Calculated properties

P substituting for S beside an empty S site in the other S sublayer of an unsupported 2H-MoS2 monolayer by r²SCAN+rVV10 (remark: not checked against measurements) → formation energy when neutral (from black P and α-S) 4.83 eV